Calculated properties

With rVV10+SOC, we obtain for MoPt$_{2}$Se$_{4}$Te$_{2}$ (C2/m) a theoretical band gap of 0.00 eV.